Computed values

Q: What does WC give for SnMo3Nb3Ge (R3)?
A: The electronic density of states near the Fermi level (within about 0.4 eV) is 0.487 states/eV per atom.